Computed values

Compound; Case; Method; Remark; Result
acid hydrolysis of the Si–N bond in the silicon nitride cluster model Si(NHSiH₃)₂(OH)-NHSiH₃ by H₃O⁺ in aqueous solution; extra explicit waters: 3, etchant: 1 M, mechanism: associative; r²SCAN-D4/SMD//B3LYP-D4; this method missed its lab check; "relative Gibbs energy of the pre-reactive complex (25 °C, separated reactants as zero) 20.5 kJ mol⁻¹; first transition-state free energy referenced to the reactants at infinite separation (silicon–oxygen bond formation, 25 °C) 52.3 kJ mol⁻¹; ΔG of the adduct intermediate with respect to the separate reactants at 25 °C 36.5 kJ mol⁻¹; Gibbs free energy of TS2 (Si–N bond cleavage) relative to the separated reactants at 25 °C 39.3 kJ mol⁻¹; Gibbs free energy of the product complex relative to the separated reactants at 25 °C -30.7 kJ mol⁻¹"
Si-Si bond cleavage in Si(SiH₃)(OH)F-SiH₃ (a cluster model of silicon) by HF in aqueous solution; extra explicit waters: 3, etchant: 1 M, mechanism: associative; ωB97M-V/SMD//B3LYP-D4; this method missed its lab check; "relative Gibbs energy of the pre-reactive complex (25 °C, separated reactants as zero) 19.9 kJ mol⁻¹; Gibbs free energy of the first transition state (Si-F bond formation and 2 H transfers) relative to the separated reactants at 25 °C 31.7 kJ mol⁻¹; ΔG(INT1, adduct) at 25 °C relative to separated reactants 23.2 kJ mol⁻¹; Gibbs free energy ΔG at 25 °C of the second transition state, in which the Si–Si bond breaks, referenced to infinitely separated reactants 74.7 kJ mol⁻¹; ΔG of the second intermediate vs. separated reactants (bond broken, new group bound to the center, 25 °C) 61.2 kJ mol⁻¹; Gibbs free energy of the product complex relative to the separated reactants at 25 °C -110.6 kJ mol⁻¹"
Ge–Cl bond cleavage in Ge(OH)₃-Cl by OH⁻ in aqueous solution; extra explicit waters: 3, etchant: 1 M, mechanism: associative; LC-ωPBE-D3(BJ)/SMD//B3LYP-D4; this method missed its lab check; "relative Gibbs energy of the pre-reactive complex (25 °C, separated reactants as zero) -17.5 kJ mol⁻¹; ΔG(INT1, adduct) at 25 °C relative to separated reactants 15.4 kJ mol⁻¹; relative Gibbs energy of the adduct INT2 (25 °C, separated reactants as zero) 19.8 kJ mol⁻¹; Gibbs free energy of the product complex relative to the separated reactants at 25 °C -72.7 kJ mol⁻¹"
Ti–N bond cleavage in Ti(OH)₃-NHTi(OH)₃ (a cluster model of an oxidized titanium nitride surface) by NH₃ in aqueous solution; 3 extra explicit H2O, [etchant] = 1 M, incoming ligand coordinates to the metal first; LC-ωPBE-D3(BJ)/SMD//B3LYP-D4; "this method missed its lab check; includes the metal's uptake of water; the metal may hold too few waters; forms with a further bridge, which can be much lower, were left out"; "relative Gibbs energy of the pre-reactive complex (25 °C, separated reactants as zero) -27.1 kJ mol⁻¹; first transition-state free energy referenced to the reactants at infinite separation (titanium–nitrogen bond formation, 25 °C) 21.4 kJ mol⁻¹; Gibbs free energy of the intermediate (bond intact, new non-water ligand on the metal) relative to the separated reactants at 25 °C -15.6 kJ mol⁻¹; Gibbs free energy of TS2 (Ti–N bond cleavage) relative to the separated reactants at 25 °C 1.6 kJ mol⁻¹; Gibbs free energy of the product complex relative to the separated reactants at 25 °C -62.4 kJ mol⁻¹"
F⁻-induced Ga–O bond scission in the Ga₂O₃ model cluster Ga(OH)₂(H₂O)-OGa(OH)₂(H₂O) in water; 3 extra explicit H2O, [etchant] = 1 M, incoming ligand coordinates to the metal first; LC-ωPBE-D3(BJ)/SMD//B3LYP-D4; "this method missed its lab check; includes the metal's uptake of water; the metal may hold too few waters; forms with a further bridge, which can be much lower, were left out"; "relative Gibbs energy of the pre-reactive complex (25 °C, separated reactants as zero) 6.1 kJ mol⁻¹; first transition-state free energy referenced to the reactants at infinite separation (gallium–fluorine bond formation, 25 °C) 38.0 kJ mol⁻¹; Gibbs free energy of the intermediate (bond intact, new non-water ligand on the metal) relative to the separated reactants at 25 °C -5.9 kJ mol⁻¹; Gibbs free energy of TS2 (Ga–O bond cleavage) relative to the separated reactants at 25 °C 21.2 kJ mol⁻¹; Gibbs free energy of the product complex relative to the separated reactants at 25 °C 6.3 kJ mol⁻¹"
the aqueous cleavage of the Si-O bond of Si(CH3)2F-OSiH3 (a cluster model of a low-k organosilicate) by HF; 3 further explicit waters, etchant at 1 mol/L, associative path; ωB97M-V/SMD//B3LYP-D4; this method missed its lab check; "relative Gibbs energy of the pre-reactive complex (25 °C, separated reactants as zero) 31.5 kJ mol⁻¹; Gibbs free energy of the first transition state (Si-F bond formation and 2 H transfers) relative to the separated reactants at 25 °C 65.5 kJ mol⁻¹; ΔG of the adduct intermediate with respect to the separate reactants at 25 °C 65.2 kJ mol⁻¹; relative Gibbs energy of TS2 (Si-O cleavage and H transfer, 25 °C, separated reactants = 0) 68.8 kJ mol⁻¹; Gibbs free energy of the product complex relative to the separated reactants at 25 °C 20.3 kJ mol⁻¹"
the aqueous oxidation of the Si-Si bond of Si(GeH3)2(OH)-SiH3 (a cluster model of SiGe) by H2O2; 3 further explicit waters, etchant at 1 mol/L, multistep oxidation; r²SCAN-D4/SMD//B3LYP-D4; this method missed its lab check; "relative Gibbs energy of the pre-reactive complex (25 °C, separated reactants as zero) 17.5 kJ mol⁻¹; ΔG of the adduct intermediate with respect to the separate reactants at 25 °C 61.6 kJ mol⁻¹; Gibbs free energy change from the separate reactants to transition state 2 (Si–O bond formation, Si–Si and O–O bond rupture, H transfer) at 25 °C 63.8 kJ mol⁻¹; Gibbs free energy of the product complex relative to the separated reactants at 25 °C -492.1 kJ mol⁻¹"
attack of aqueous F⁻ that breaks the Ge–Ge bond of the SiGe cluster model GeH(SiH₃)₂-GeH₃; microsolvated by 3 additional H2O, c(etchant) = 1 mol/L, direct path without an adduct; ωB97M-V/SMD//B3LYP-D4; this method missed its lab check; "relative Gibbs energy of the pre-reactive complex (25 °C, separated reactants as zero) 36.1 kJ mol⁻¹; Gibbs energy of the first transition state relative to the separated reactants (Ge-F forms, Ge-O forms and Ge-Ge breaks, 25 °C) 148.8 kJ/mol; G_rel of the intermediate after bond scission and attachment of a new group to the center (25 °C, reference: separated reactants) 141.8 kJ mol⁻¹; G(TS2) − G(separated reactants) for H transfer at 25 °C 164.0 kJ mol⁻¹; Gibbs free energy of the product complex relative to the separated reactants at 25 °C 73.1 kJ mol⁻¹"
aqueous cleavage of the Si-N bond of SiCl(OH)2-NHSiH3 (a cluster model of nitride with leftover Cl) by HF2⁻; 3 further explicit waters, etchant at 1 mol/L; ωB97M-V/C-PCM//B3LYP-D4; this method missed its lab check; "relative Gibbs energy of the pre-reactive complex (25 °C, separated reactants as zero) 3.7 kJ mol⁻¹; Gibbs free energy of the product complex relative to the separated reactants at 25 °C -58.7 kJ mol⁻¹"
aqueous oxidation of the Si-Si bond of Si(SiH3)F2-SiH3 (a cluster model of silicon) by H2O2 with H3O⁺; 3 more explicit waters, c(etchant) = 1 mol/L, etchant preassembled, oxidation in multiple steps; ωB97M-V/SMD//B3LYP-D4; this method missed its lab check; "relative Gibbs energy of the pre-reactive complex (25 °C, separated reactants as zero) 23.6 kJ mol⁻¹; ΔG of the adduct intermediate with respect to the separate reactants at 25 °C 51.6 kJ mol⁻¹; Gibbs free energy change from the separate reactants to transition state 2 (Si–O bond formation, Si–Si and O–O bond rupture, H transfer) at 25 °C 83.3 kJ mol⁻¹; Gibbs free energy of the product complex relative to the separated reactants at 25 °C -536.7 kJ mol⁻¹"
aqueous oxidation of the Si-Si bond of SiH(SiH3)2-SiH3 (a cluster model of silicon) by peracetic acid with HF; 3 additional explicit water molecules, 1 M preassociated etchant, single-step oxidation; PBE0-D3(BJ)/SMD//B3LYP-D4; this method missed its lab check; "relative Gibbs energy of the pre-reactive complex (25 °C, separated reactants as zero) 24.5 kJ mol⁻¹; Gibbs energy of the transition state relative to the separated reactants (2 Si-O bonds form, Si-Si breaks, O-O breaks and 2 H transfers, 25 °C) 108.1 kJ/mol; Gibbs free energy of the product complex relative to the separated reactants at 25 °C -434.7 kJ mol⁻¹"
Si–N bond cleavage in Si(CH₃)₃-NHSiH₃ (a cluster model of SiCN) by HF together with H₃O⁺ in aqueous solution; reactants plus 3 explicit H2O, preformed etchant complex conc. 1 M, direct non-adduct route; r²SCAN-D4/SMD//B3LYP-D4; this method missed its lab check; "relative Gibbs energy of the pre-reactive complex (25 °C, separated reactants as zero) -3.3 kJ mol⁻¹; free-energy barrier from the separated reactants for Si–F bond formation and Si–N bond cleavage with hydrogen transfer at 25 °C 24.9 kJ mol⁻¹; Gibbs free energy of the product complex relative to the separated reactants at 25 °C -58.8 kJ mol⁻¹"
Si-H bond cleavage in SiH₂(SiH₃)-H (Si cluster model) by aqueous F⁻; extra explicit waters: 3, etchant: 1 M, mechanism: associative; DLPNO-CCSD(T)/CBS//B3LYP-D4 plus ωB97M-V/SMD solvation; this method missed its lab check; "relative Gibbs energy of the pre-reactive complex (25 °C, separated reactants as zero) 31.8 kJ mol⁻¹; first transition-state free energy referenced to the reactants at infinite separation (silicon–fluorine bond formation, 25 °C) 68.7 kJ mol⁻¹; ΔG of the adduct intermediate with respect to the separate reactants at 25 °C 64.3 kJ mol⁻¹; G_rel of the second TS (Si–H bond rupture with H transfer, 25 °C, zero at the isolated reactants) 122.9 kJ mol⁻¹; Gibbs free energy of the product complex relative to the separated reactants at 25 °C -9.5 kJ mol⁻¹"
aqueous cleavage of the B-N bond of B(OH)2-NHB(NH2)2 (a cluster model of boron nitride) by OH⁻; extra explicit waters: 3, etchant: 1 M, mechanism: associative; ωB97M-V/C-PCM//B3LYP-D4; this method missed its lab check; "relative Gibbs energy of the pre-reactive complex (25 °C, separated reactants as zero) 5.0 kJ mol⁻¹; Gibbs energy of activation for TS1 measured from the separated reactants (B-O formation and H transfer, 25 °C) 61.2 kJ mol⁻¹; ΔG(INT1, adduct) at 25 °C relative to separated reactants 25.3 kJ mol⁻¹; G(TS2) − G(separated reactants) for H transfer at 25 °C 45.9 kJ mol⁻¹; relative Gibbs energy of the adduct INT2 (25 °C, separated reactants as zero) 35.7 kJ mol⁻¹; G(TS3, B-N breaking) − ΣG(isolated reactants) at 25 °C 38.2 kJ mol⁻¹"
HF₂⁻-induced Si–Si cleavage of SiH₂(SiH₃)-SiH₃ in water (cluster model for Si); extra explicit waters: 3, etchant: 1 M, mechanism: associative; DLPNO-CCSD(T)/CBS//B3LYP-D4 plus ωB97M-V/SMD solvation; this method missed its lab check; "relative Gibbs energy of the pre-reactive complex (25 °C, separated reactants as zero) 32.6 kJ mol⁻¹; Gibbs free energy of the first transition state (Si-F bond formation and 2 H transfers) relative to the separated reactants at 25 °C 84.5 kJ mol⁻¹; ΔG(INT1, adduct) at 25 °C relative to separated reactants 74.8 kJ mol⁻¹; ΔG of the second intermediate vs. separated reactants (bond broken, new group bound to the center, 25 °C) 112.1 kJ mol⁻¹; free energy of the third intermediate, with the bond cleaved and a new group attached to the centre, with respect to the isolated reactants at 25 °C 116.4 kJ mol⁻¹; G(TS4) − G(separated reactants) at 25 °C (TS4 involving 2 H transfers) 118.5 kJ mol⁻¹"
rupture of the Si–N linkage of Si(NH₂)₃-NHSiH₃, a molecular model of silicon nitride, by HF together with acetic acid in aqueous medium; 3 additional explicit water molecules, 1 M preassociated etchant, associative pathway; LC-ωPBE-D3(BJ)/SMD//B3LYP-D4; this method missed its lab check; "relative Gibbs energy of the pre-reactive complex (25 °C, separated reactants as zero) -21.0 kJ mol⁻¹; first transition-state free energy referenced to the reactants at infinite separation (silicon–fluorine bond formation, 25 °C) -2.9 kJ mol⁻¹; ΔG(INT1, adduct) at 25 °C relative to separated reactants -61.9 kJ mol⁻¹; G(TS2) − G(separated reactants) for H transfer at 25 °C -44.2 kJ mol⁻¹; relative Gibbs energy of the adduct INT2 (25 °C, separated reactants as zero) -51.7 kJ mol⁻¹; G(TS3, Si-N breaking) − ΣG(isolated reactants) at 25 °C -26.5 kJ mol⁻¹"
Si-H bond breaking by aqueous OH⁻ etchant on silicon (Si(SiH₃)F₂-H cluster model); extra explicit waters: 3, etchant: 1 M, mechanism: associative; LC-ωPBE-D3(BJ)/SMD//B3LYP-D4; this method missed its lab check; "relative Gibbs energy of the pre-reactive complex (25 °C, separated reactants as zero) 36.7 kJ mol⁻¹; ΔG of the adduct intermediate with respect to the separate reactants at 25 °C -53.7 kJ mol⁻¹; G(TS2) − G(separated reactants) for Si–H cleavage with 3 H transfers at 25 °C 25.6 kJ mol⁻¹; Gibbs free energy of the product complex relative to the separated reactants at 25 °C -138.4 kJ mol⁻¹"
aqueous cleavage of the Si-O bond of Si(C2H5)(OH)2-OSiH3 (a cluster model of a low-k film or a silane's monolayer) by H3PO4; extra explicit waters: 3, etchant: 1 M, mechanism: associative; ωB97M-V/C-PCM//B3LYP-D4; this method missed its lab check; "relative Gibbs energy of the pre-reactive complex (25 °C, separated reactants as zero) 15.6 kJ mol⁻¹; Gibbs energy of activation for TS1 measured from the separated reactants (Si-O formation and H transfer, 25 °C) 78.0 kJ mol⁻¹; ΔG of the adduct intermediate with respect to the separate reactants at 25 °C 55.7 kJ mol⁻¹; G_rel of the second TS (Si–O bond rupture with 3 H transfers, 25 °C, isolated reactants = 0) 85.5 kJ mol⁻¹; Gibbs free energy of the product complex relative to the separated reactants at 25 °C 39.1 kJ mol⁻¹"
the aqueous cleavage of the Si-O bond of Si-OH at a corner of the cube Si8O12, whose other corners bear H (a cluster model of SiO2) by HF2⁻; 3 further explicit waters, etchant at 1 mol/L, associative path; LC-ωPBE-D3(BJ)/SMD//B3LYP-D4; this method missed its lab check; "relative Gibbs energy of the pre-reactive complex (25 °C, separated reactants as zero) 19.8 kJ mol⁻¹; ΔG of the adduct intermediate with respect to the separate reactants at 25 °C 11.7 kJ mol⁻¹; Gibbs free energy of TS2 (Si–O bond cleavage) relative to the separated reactants at 25 °C 63.3 kJ mol⁻¹; Gibbs free energy of the product complex relative to the separated reactants at 25 °C -16.1 kJ mol⁻¹"
cleavage of the Ga–P bond by aqueous OH⁻ in the Ga(OH)₂(H₂O)-PH₂ cluster model of GaP; reactants plus 4 explicit H2O, etchant conc. 1 M, hydrolysis route; r²SCAN-D4/SMD//B3LYP-D4; "this method missed its lab check; includes the metal's uptake of water; the metal may hold too few waters"; "relative Gibbs energy of the pre-reactive complex (25 °C, separated reactants as zero) -60.6 kJ mol⁻¹; Gibbs energy of the intermediate relative to the separated reactants (with the bond broken and no new group other than water on the metal, 25 °C) 11.7 kJ/mol; Gibbs free energy of the product complex relative to the separated reactants at 25 °C -60.5 kJ mol⁻¹"
acid hydrolysis of the Si–O bond in the low-k organosilicate cluster model Si(CH₃)₃-OSiH₃ by aqueous H₃O⁺; microsolvated by 3 additional H2O, c(etchant) = 1 mol/L, direct path without an adduct; r²SCAN-D4/SMD//B3LYP-D4; "this method missed its lab check; probably too high, as the hydronium must stay beside the bond"; "relative Gibbs energy of the pre-reactive complex (25 °C, separated reactants as zero) 34.1 kJ mol⁻¹; transition-state free energy relative to infinitely separated reactants at 25 °C (new Si–O bond forms as old Si–O bond breaks, with 2 H transfers) 101.2 kJ mol⁻¹; Gibbs free energy of the product complex relative to the separated reactants at 25 °C 44.8 kJ mol⁻¹"
aqueous cleavage of the B-N bond of B(OH)2-NHB(NH2)2 (a cluster model of boron nitride) by F⁻; extra explicit waters: 3, etchant: 1 M, mechanism: associative; DLPNO-CCSD(T)/CBS//B3LYP-D4 plus ωB97M-V/SMD solvation; this method missed its lab check; "relative Gibbs energy of the pre-reactive complex (25 °C, separated reactants as zero) 27.3 kJ mol⁻¹; first transition-state free energy referenced to the reactants at infinite separation (boron–fluorine bond formation, 25 °C) 76.2 kJ mol⁻¹; ΔG(INT1, adduct) at 25 °C relative to separated reactants 51.8 kJ mol⁻¹; G(TS2) − G(separated reactants) for H transfer at 25 °C 75.1 kJ mol⁻¹; relative Gibbs energy of the adduct INT2 (25 °C, separated reactants as zero) 65.4 kJ mol⁻¹; Gibbs free energy of TS3 (H transfer) relative to the separated reactants at 25 °C 76.4 kJ mol⁻¹"
F⁻-induced Y–O bond scission in the Y₂O₃ model cluster YF₂(H₂O)-OY(OH)₂(H₂O) in water; 3 extra explicit H2O, [etchant] = 1 M, incoming ligand coordinates to the metal first; ωB97M-V/SMD//B3LYP-D4; "this method missed its lab check; includes the metal's uptake of water; the metal may hold too few waters; forms with a further bridge, which can be much lower, were left out"; "relative Gibbs energy of the pre-reactive complex (25 °C, separated reactants as zero) -67.4 kJ mol⁻¹; first transition-state free energy referenced to the reactants at infinite separation (yttrium–fluorine bond formation, 25 °C) -44.8 kJ mol⁻¹; ΔG(INT1) at 25 °C relative to separated reactants (scissile bond intact, incoming non-water ligand coordinated to the metal) -84.5 kJ mol⁻¹; Gibbs energy ΔG at 25 °C of transition state 2 (2 hydrogen transfers) referenced to infinitely separated reactants -39.1 kJ mol⁻¹; ΔG(IM2) relative to isolated reactants (bond unbroken, new metal-bound group other than H₂O, T = 25 °C) -46.5 kJ mol⁻¹; G(TS3, Y-O breaking) − ΣG(isolated reactants) at 25 °C -38.2 kJ mol⁻¹"
the aqueous cleavage of the Zn-O bond of Zn(OH)(H2O)2-OIn(OH)2(H2O) (a cluster model of an oxide of In, Ga, Zn or Sn, such as IGZO or ITO) by H3PO4; 3 further explicit waters, etchant at 1 mol/L, a path on which the metal first binds the new group; r²SCAN-D4/SMD//B3LYP-D4; "this method missed its lab check; includes the metal's uptake of water; the metal may hold too few waters; forms with a further bridge, which can be much lower, were left out"; "relative Gibbs energy of the pre-reactive complex (25 °C, separated reactants as zero) -61.0 kJ mol⁻¹; first transition-state free energy referenced to the reactants at infinite separation (zinc–oxygen bond formation, 25 °C) -51.9 kJ mol⁻¹; Gibbs free energy of the intermediate (bond intact, new non-water ligand on the metal) relative to the separated reactants at 25 °C -85.7 kJ mol⁻¹; Gibbs free energy of TS2 (Zn–O bond cleavage) relative to the separated reactants at 25 °C -53.7 kJ mol⁻¹; Gibbs free energy of the product complex relative to the separated reactants at 25 °C -70.4 kJ mol⁻¹"
the aqueous cleavage of the Ge-H bond of Ge(GeH3)2F-H (a cluster model of germanium) by water; 3 further explicit waters, in pure water, associative path; ωB97M-V/SMD//B3LYP-D4; this method missed its lab check; "relative Gibbs energy of the pre-reactive complex (25 °C, separated reactants as zero) 20.3 kJ mol⁻¹; ΔG of the adduct intermediate with respect to the separate reactants at 25 °C 17.3 kJ mol⁻¹; G(TS2) − G(separated reactants) for Ge–H cleavage with 4 H transfers at 25 °C 140.7 kJ mol⁻¹; Gibbs free energy of the product complex relative to the separated reactants at 25 °C 0.0 kJ mol⁻¹"
aqueous cleavage of the Si-H bond of Si(SiH3)(PH2)(OH)-H (a cluster model of silicon with phosphorus) by HF; extra explicit waters: 3, etchant: 1 M, mechanism: associative; r²SCAN-D4/SMD//B3LYP-D4; this method missed its lab check; "relative Gibbs energy of the pre-reactive complex (25 °C, separated reactants as zero) 19.2 kJ mol⁻¹; ΔG of the adduct intermediate with respect to the separate reactants at 25 °C 46.2 kJ mol⁻¹; G_rel of the second TS (Si–H bond rupture with H transfer, 25 °C, zero at the isolated reactants) 45.9 kJ mol⁻¹; Gibbs free energy of the product complex relative to the separated reactants at 25 °C -79.4 kJ mol⁻¹"
aqueous cleavage of the B-O bond of B(OH)2-OSi(OH)3 (a cluster model of borosilicate glass) by water (helped by F⁻); extra explicit waters: 3, etchant: 1 M, mechanism: associative; PBE0-D3(BJ)/SMD//B3LYP-D4; this method missed its lab check; "relative Gibbs energy of the pre-reactive complex (25 °C, separated reactants as zero) -1.7 kJ mol⁻¹; first transition-state free energy referenced to the reactants at infinite separation (boron–oxygen bond formation, 25 °C) 27.1 kJ mol⁻¹; ΔG(INT1, adduct) at 25 °C relative to separated reactants 20.3 kJ mol⁻¹; G(TS2) − G(separated reactants) for H transfer at 25 °C 22.5 kJ mol⁻¹; relative Gibbs energy of the adduct INT2 (25 °C, separated reactants as zero) 16.5 kJ mol⁻¹; ΔG(TS3, B–O cleavage + H transfer) vs. separated reactants at 25 °C 40.6 kJ mol⁻¹"
aqueous reaction SiF₃-NHSiH₃ + HF + H₃PO₄ (Si–N cleavage, silicon nitride cluster model); 3 additional explicit water molecules, 1 M preassociated etchant, associative pathway; ωB97M-V/C-PCM//B3LYP-D4; this method missed its lab check; "relative Gibbs energy of the pre-reactive complex (25 °C, separated reactants as zero) 32.4 kJ mol⁻¹; Gibbs energy of activation for TS1 measured from the separated reactants (Si-F formation and H transfer, 25 °C) 48.4 kJ mol⁻¹; ΔG(INT1, adduct) at 25 °C relative to separated reactants 14.1 kJ mol⁻¹; G(TS2) − G(separated reactants) for H transfer at 25 °C 18.7 kJ mol⁻¹; relative Gibbs energy of the adduct INT2 (25 °C, separated reactants as zero) -13.0 kJ mol⁻¹; Gibbs free energy of TS3 (Si-O bond formation) relative to the separated reactants at 25 °C -6.1 kJ mol⁻¹"
aqueous cleavage of the Si-O bond of Si(CH=CH2)(OH)2-OSiH3 (a cluster model of a low-k film or a silane's monolayer) by HF; extra explicit waters: 3, etchant: 1 M, mechanism: associative; ωB97M-V/C-PCM//B3LYP-D4; this method missed its lab check; "relative Gibbs energy of the pre-reactive complex (25 °C, separated reactants as zero) 23.0 kJ mol⁻¹; Gibbs free energy of the first transition state (Si-F bond formation and 2 H transfers) relative to the separated reactants at 25 °C 67.5 kJ mol⁻¹; ΔG(INT1, adduct) at 25 °C relative to separated reactants 55.7 kJ mol⁻¹; relative Gibbs energy of the adduct INT2 (25 °C, separated reactants as zero) 41.9 kJ mol⁻¹; Gibbs free energy of the product complex relative to the separated reactants at 25 °C 9.8 kJ mol⁻¹"
cleavage of the Si–O bond by H₂O₂ (O–O bond retained) in water for the Si(OH)₂F-OSi(OH)₃ cluster model of SiO₂; extra explicit waters: 3, etchant: 1 M, mechanism: associative; LC-ωPBE-D3(BJ)/SMD//B3LYP-D4; this method missed its lab check; "relative Gibbs energy of the pre-reactive complex (25 °C, separated reactants as zero) 16.2 kJ mol⁻¹; Gibbs energy of activation for TS1 measured from the separated reactants (Si-O formation and H transfer, 25 °C) 48.7 kJ mol⁻¹; ΔG(INT1, adduct) at 25 °C relative to separated reactants 48.7 kJ mol⁻¹; G(TS2) − G(separated reactants) for H transfer at 25 °C 73.9 kJ mol⁻¹; relative Gibbs energy of the adduct INT2 (25 °C, separated reactants as zero) 75.7 kJ mol⁻¹; G(TS3, Si-O breaking) − ΣG(isolated reactants) at 25 °C 82.4 kJ mol⁻¹"
the aqueous cleavage of the Si-H bond of Si(GeH3)3-H (a cluster model of SiGe) by OH⁻; 3 further explicit waters, etchant at 1 mol/L, associative path; ωB97M-V/C-PCM//B3LYP-D4; this method missed its lab check; "relative Gibbs energy of the pre-reactive complex (25 °C, separated reactants as zero) 41.9 kJ mol⁻¹; first transition-state free energy referenced to the reactants at infinite separation (silicon–oxygen bond formation, 25 °C) 46.0 kJ mol⁻¹; ΔG(INT1, adduct) at 25 °C relative to separated reactants 15.7 kJ mol⁻¹; Gibbs free energy of TS2 (Si–H bond cleavage) relative to the separated reactants at 25 °C 74.6 kJ mol⁻¹; ΔG of the second intermediate vs. separated reactants (bond broken, new group bound to the center, 25 °C) 63.3 kJ mol⁻¹; Gibbs free energy of the product complex relative to the separated reactants at 25 °C -61.4 kJ mol⁻¹"
aqueous cleavage of the B-O bond of B(OH)2-OSi(OH)3 (a cluster model of borosilicate glass) by two HF; 3 additional explicit water molecules, 1 M preassociated etchant, associative pathway; r²SCAN-D4/SMD//B3LYP-D4; this method missed its lab check; "relative Gibbs energy of the pre-reactive complex (25 °C, separated reactants as zero) 10.9 kJ mol⁻¹; Gibbs energy of activation for TS1 measured from the separated reactants (B-F formation and H transfer, 25 °C) 38.5 kJ mol⁻¹; ΔG(INT1, adduct) at 25 °C relative to separated reactants 5.1 kJ mol⁻¹; G(TS2) − G(separated reactants) for H transfer at 25 °C 18.6 kJ mol⁻¹; relative Gibbs energy of the adduct INT2 (25 °C, separated reactants as zero) 2.8 kJ mol⁻¹; G(TS3) − G(separated reactants) at 25 °C for B–O bond breaking with 3 H transfers 35.9 kJ mol⁻¹"